First-principles data

LaNbO4 (lanthanum niobium oxide) (#36) was studied in DD-r²SCANH with spin-orbit coupling, where its DD-r2SCANH minimum direct gap minus fundamental gap equals 0.19 eV.

ZnHf(CN2)3 (P-6c2) was studied in DD-r²SCANH with spin-orbit coupling, where its DD-r2SCANH minimum direct gap minus fundamental gap equals 0.09 eV.

KLaSn2O6 (potassium lanthanum tin oxide) (#31) was studied in DD-r²SCANH with spin-orbit coupling, where its DD-r2SCANH minimum direct gap minus fundamental gap equals 0.04 eV.

LiCs2PS4 (#5) was studied in DD-r²SCANH with spin-orbit coupling, where its DD-r2SCANH minimum direct gap minus fundamental gap equals 0.01 eV.

Within DD-r²SCANH with spin-orbit coupling, NiSiSe (Pca21) is found to have a DD-r2SCANH minimum direct gap minus fundamental gap of 0.39 eV.

Within DD-r²SCANH with spin-orbit coupling, Li2ThC3N6 (#193) is found to have a DD-r2SCANH minimum direct gap minus fundamental gap of 0.13 eV.

Within DD-r²SCANH, NaBeP (P63/mmc) is found to have a DD-r2SCANH minimum direct gap minus fundamental gap of 0.53 eV.

Tl2Pb5F12 (thallium lead fluoride) (#139) was studied in DD-r²SCANH with spin-orbit coupling, where its DD-r2SCANH minimum direct gap minus fundamental gap equals 0.85 eV.

Pb3(CN2)S2 (C2/m) was studied in DD-r²SCANH with spin-orbit coupling, where its DD-r2SCANH minimum direct gap minus fundamental gap equals 0.21 eV.

Within DD-r²SCANH with spin-orbit coupling, B1 CsF is found to have a DD-r2SCANH minimum direct gap minus fundamental gap of 0.05 eV.

K2MgH4 (potassium magnesium hydride) (#139) was studied in DD-r²SCANH, where its DD-r2SCANH minimum direct gap minus fundamental gap equals 0.39 eV.

CsNaS (cesium sodium sulfide) (#129) was studied in DD-r²SCANH with spin-orbit coupling, where its DD-r2SCANH minimum direct gap minus fundamental gap equals 0.11 eV.

TaSbO4 (#33) was studied in DD-r²SCANH with spin-orbit coupling, where its DD-r2SCANH minimum direct gap minus fundamental gap equals 0.00 eV.

RbSrBiO3 (rubidium strontium bismuth oxide) (#143) was studied in DD-r²SCANH with spin-orbit coupling, where its DD-r2SCANH minimum direct gap minus fundamental gap equals 0.24 eV.

Within DD-r²SCANH with spin-orbit coupling, CsReO4 (cesium rhenium oxide) (#62) is found to have a DD-r2SCANH minimum direct gap minus fundamental gap of 0.02 eV.

Within DD-r²SCANH with spin-orbit coupling, cubic RhLiO2 is found to have a DD-r2SCANH minimum direct gap minus fundamental gap of 0.00 eV.